Formula, Space group, System, Functional, Cell parameter a [Å], Lattice constant b [Å], c lattice constant [Å], Average nearest-neighbor distance at the 3-coordinate dopant site [Å], ΔV_atom/V_atom [%]
monoclinic Hf2NbSnS8, P2/m, "N substituting for S (next to 1 Hf and 2 Sn), site fraction 1/16", r2SCAN+D3(BJ), 5.865, 3.541, 12.46, 2.076, -1.237